DFT results

Task: estimate the r²SCAN result for the (11-20) surface of CsKZn2As2 [P-3m1] (4.2 Å film).
Answer: conduction band minimum below the vacuum level 1.5 eV

Q: What does HSE06 give for SnGe₃(010) [Imm2, no. 44] (d_slab = 6.8 Å, hydrogen termination)?
A: The conduction band minimum below the vacuum level is 4.1 eV.

Task: estimate the r2SCAN+D3(BJ) result for a two-dimensional (2D) nanosheet of PdPS [Pbcn, no. 60] (thickness of 2 layers).
Answer: conduction band minimum below the vacuum level 4.6 eV

Task: estimate the PBEsol result for Na₂ZrSe₃(010) [C2/m, no. 12] (6.0 Å thick).
Answer: conduction band minimum below the vacuum level 4.8 eV

Task: estimate the r²SCAN result for the (100) surface of MgC2 [P42/mnm] (15.7 Å film).
Answer: conduction band minimum below the vacuum level 4.2 eV

Q: What does PBEsol give for a two-dimensional (2D) nanosheet of WSTe (remark: doubtful)?
A: The conduction band minimum below the vacuum level is 4.5 eV.

Task: estimate the PBEsol result for KHSe₃(100) [P1̄, no. 2] (12.6 Å thick).
Answer: conduction band minimum below the vacuum level 3.7 eV

Q: What does HSE06 give for a Br atom occupying an I lattice site (Br_I) in a sheet of ThNI (Br doping level: 25%)?
A: The conduction band minimum below the vacuum level is 2.7 eV.

Task: estimate the r²SCAN result for MgCdSeTe(112̄0) [R3m, no. 160] (4.4 Å thick).
Answer: conduction band minimum below the vacuum level 3.1 eV

Q: What does WC give for Al₄PAs₃(112̄0) [P3m1, no. 156] (6.0 Å thick)?
A: The conduction band minimum below the vacuum level is 4.5 eV.

Task: estimate the HISS result for a sheet of W4MoS6Te4 (remark: doubtful).
Answer: conduction band minimum below the vacuum level 3.4 eV

Q: What does SCAN+rVV10 give for SnHg₃Se₄(110) [Pmn2₁, no. 31] (11.4 Å thick)?
A: The conduction band minimum below the vacuum level is 3.8 eV.

Q: What does HSE06 give for the (010) surface of Ca2ZnNAs [P21/m] (3.8 Å film)?
A: The conduction band minimum below the vacuum level is 1.9 eV.

Task: estimate the HSE06 result for the (010) surface of AgCdAlTe3 [Cm] (8.9 Å film).
Answer: conduction band minimum below the vacuum level 3.4 eV

Q: What does PBEsol give for AuSnSbTe₃(010) [P2₁/m, no. 11] (6.4 Å thick)?
A: The conduction band minimum below the vacuum level is 4.2 eV.

Q: What does PBEsol give for the (100) surface of SrMoO4 [Cmcm] (11.4 Å film)?
A: The conduction band minimum below the vacuum level is 3.5 eV.

Q: What does vdW-DF2 give for SrAu₂SnS₄(100) [I222, no. 23] (9.7 Å thick)?
A: The conduction band minimum below the vacuum level is 4.5 eV.

Task: estimate the HSE06 result for a film with its surfaces parallel to the (112̄0) planes of KBaBi (about 12 Å thick, with rubidium in place of the outermost potassium).
Answer: conduction band minimum below the vacuum level 2.2 eV

Task: estimate the PBEsol result for CsRbO(112̄0) [R3m, no. 160] (6.2 Å thick).
Answer: conduction band minimum below the vacuum level 1.7 eV

Q: What does r²SCAN give for In₂PSb(110) [I4̄2d, no. 122] (8.8 Å thick)?
A: The conduction band minimum below the vacuum level is 3.8 eV.

Task: estimate the r²SCAN result for BaSI(010) [C2/m, no. 12] (12.7 Å thick).
Answer: conduction band minimum below the vacuum level 2.8 eV

Q: What does PBEsol give for a film with its surfaces parallel to the (110) planes of BeGeN₂ (film thickness ~7 Å, plane indexed on the ordered lattice)?
A: The conduction band minimum below the vacuum level is 4.1 eV.

Task: estimate the LDA result for a two-dimensional (2D) nanosheet of CaMgP₂Se₆ [R3, no. 146] (thickness of 2 layers).
Answer: conduction band minimum below the vacuum level 4.3 eV

Task: estimate the rVV10 result for a two-dimensional (2D) nanosheet of HfZr₂TiS₈ [Pm, no. 6] (1 ML).
Answer: conduction band minimum below the vacuum level 5.7 eV